PET-MAD-S 1.6 (machine-learned potential) predicts that hcp elemental ruthenium (P6_3/mmc) (+2.25% isotropic strain within the (0001) plane) (remark: without LO-TO splitting) has an ω_max(Γ) of 236 1/cm.
PET-OMat-S (machine-learned potential) gives MgPdZn2 (Fm-3m) a formation energy of -0.37 eV/atom.